crystal; symmetry; system; method; longest distance from V to its first shell of neighbours [Å]; strain normal to the (001) plane [%]
V4NiPd; Cmmm, No. 65; -3% isotropic strain within the (001) plane; r2SCAN meta-GGA; 2.786; 5.309